[PBEsol] ordered CdSe0.2S0.4Te0.4 (No. 8): excess enthalpy over a mechanical mixture of Imm2 Cd5S3Te2 and Imm2 Cd5Se3Te2 = 1.724 meV per atom